Calculated properties

[r2SCAN+rVV10] hydroxyl-covered α-Al2O3(1-102) with terminal OH at 4.1/nm² and bridge-bonded OH at 4.1/nm², band of the bend of OH bonded to three Al (the lower in wavenumber of 2 such; 3 modes per cell) at the reacting site before the step O-H* + SiMe3(NMe2) → O-SiMe3* + HNMe2, A_cell = 1.2 nm² (remark: such values missed their lab check in r2SCAN+rVV10): intensity-weighted ⟨ν̃_harm⟩ = 1107 cm^-1, harmonic frequency ω of the deuterated analog (D for H) = 798 cm^-1
[PBEsol] bare amorphous InGaZnO4, band of the rock of CH3 bonded to Al (the 2nd highest in wavenumber of 4 such; one mode per cell) at the reacting site before the step AlMe2* → AlMe* + Me* (earlier: AlMe3 monomer dissociates at its bond to Me), A_cell = 1.2 nm² (remark: such values missed their lab check in r2SCAN+rVV10; one small patch, and a learned potential made the glass): harmonic frequency = 659 cm^-1